| compound | space group | case | functional | remark | result |
|---|---|---|---|---|---|
| HfZrO₄ | Pc | aluminum replacing hafnium neighboring aluminum replacing zirconium, ordered alloy | DFT-r2SCAN | the host may rearrange around Al_Hf–Al_Zr(0) | binding energy (positive if they attract) (Al_Hf(0) + Al_Zr(0) → Al_Hf–Al_Zr(0)) 0.79 eV |
| CaBe2Ge2-type SrPd₂Sb₂ | - | Ir at infinite dilution | DFT-r2SCAN | it replaces Pd | heat of solution at saturation 0.05 eV; change of volume -3.4 Å³ per solute atom |
| Mg₄P₆N₁₂Se | I4̄3m | (110) surface plane, outermost layer half a plane of P, subsurface 2 N | DFT-r2SCAN | - | calculated gap at face 1.87 eV |
| La4SiO8 | Pnma | interstitial La, in the growth that favours it most | r²SCAN with HSE06 band edges | further charges may be stable | formation energy with Fermi level in mid gap 2.88 eV |